Simulation summary

With PBE+D3, we obtain for rhombohedral Ga₂AsBi in R3m a density of states within about 0.2 eV of the Fermi level of 0.108 states/eV per atom.
With DFT (PBEsol), we obtain for trigonal ordered Ta₀.₅Nb₀.₅N in P-3m1 a density of states within about 0.2 eV of the Fermi level of 0.495 states/eV per atom.
With DFT (PBE), we obtain for hexagonal AlZn in P-6m2 a density of states within about 0.2 eV of the Fermi level of 0.348 states/eV per atom.
With DFT (PBEsol), we obtain for rock-salt TiN in Fm-3m (+1.5% biaxial strain in the (110) plane, other dimensions held) a density of states within about 0.2 eV of the Fermi level of 0.438 states/eV per atom and a mean Fermi velocity of 6.850 10⁵ m/s.